| compound | symmetry | theory | mass per unit volume [g/cm^3] | average distance from each atom to its closest neighbor [angstrom] | unit cell dimension a [angstrom] | length of lattice vector c [angstrom] | average As-site bond length (7 nearest neighbors) [angstrom] |
|---|---|---|---|---|---|---|---|
| As2 Au4 Mg1 | P4_2/mnm | PBEsol | 11.77 | 2.543 | 7.890 | 4.363 | 2.639 |